Calculated properties

We ran r²SCAN+rVV10 on Ti2Au4Ni2B [I4/mmm] and found that its formation energy is 0.0 eV atom⁻¹.